{"formula": "Ca₆N₃Br₂Cl", "sg": "P3̄m1, No. 164", "xc": "r2SCAN meta-GGA", "per-atom electron population of the occupied N(2p) states": 4.9, "occupied N 2p band center relative to the valence band maximum [eV]": -0.38, "per-atom electron population of the occupied Br(4p) states": 5.7, "occupied Br 4p band center relative to the valence band maximum [eV]": -3.91, "per-atom electron population of the occupied Cl(3p) states": 5.8, "occupied Cl 3p band center relative to the valence band maximum [eV]": -4.70}
{"formula": "YCu4ZnGa2", "sg": "R-3m", "xc": "r2SCAN meta-GGA", "per-atom electron population of the occupied Y(4d) states": 2.2, "band center ε_4d − E_F of occupied Y states [eV]": -2.05, "per-atom electron population of the occupied Cu(3d) states": 9.7, "band center ε_3d − E_F of occupied Cu states [eV]": -3.40, "per-atom electron population of the occupied Zn(3d) states": 10, "band center ε_3d − E_F of occupied Zn states [eV]": -7.81}
{"formula": "BiBSe₃O₉", "sg": "P2₁/c, No. 14", "xc": "r2SCAN meta-GGA", "per-atom electron population of the occupied Bi(6s) states": 1.9, "occupied Bi 6s band center relative to the valence band maximum [eV]": -8.09, "per-atom electron population of the occupied Bi(6p) states": 1.2, "occupied Bi 6p band center relative to the valence band maximum [eV]": -4.19, "per-atom electron population of the occupied B(2p) states": 1.0, "occupied B 2p band center relative to the valence band maximum [eV]": -6.13}
{"formula": "OsAsTe", "sg": "P2₁/c, No. 14", "xc": "r2SCAN meta-GGA", "per-atom electron population of the occupied Te(5s) states": 1.8, "occupied Te 5s band center relative to the valence band maximum [eV]": -11.75, "per-atom electron population of the occupied Te(5p) states": 4.0, "occupied Te 5p band center relative to the valence band maximum [eV]": -3.66}